DFT results

Ca3MgO4 in Cmmm / QSGW with the vertex / fundamental gap from vertex-corrected quasiparticle self-consistent GW 7.52 eV / lowest direct QP bandgap (QSGW incl. vertex correction) 7.52 eV
InSnTe in No. 166 / QSGW with the vertex / fundamental gap from vertex-corrected quasiparticle self-consistent GW 0.26 eV / lowest direct QP bandgap (QSGW incl. vertex correction) 0.26 eV
MgHg2CdTe4 in I-42m / QSGW with the vertex / fundamental gap from vertex-corrected quasiparticle self-consistent GW 1.53 eV / lowest direct QP bandgap (QSGW incl. vertex correction) 1.53 eV
BeZnSi2P4 in No. 82 / QSGW with the vertex / fundamental gap from vertex-corrected quasiparticle self-consistent GW 2.28 eV / lowest direct QP bandgap (QSGW incl. vertex correction) 2.28 eV